Simulation summary

[r2SCAN] Mn on the Si site at the (011) twin boundary in MnP-type NiSi, 1.51 solute atoms per nm² (remark: not checked against measurements; the solute's site lies off the boundary plane): segregation energy from the same sort of site in bulk NiSi (negative if bound) (most stable site) = 0.13 eV